Calculated properties

Task: estimate the r²SCAN result for F grain-boundary diffusion in fcc Ir along the Σ5 (210)[001] symmetric tilt boundary (remark: this method missed its lab check).
Answer: diffusion barrier of the F_IrV_Ir pair along [001] 1.77 eV, diffusion barrier of the F_IrV_Ir pair along [1-20] 2.05 eV, interstitial F migration energy along [001] 1.19 eV and interstitial F migration energy along [1-20] 1.20 eV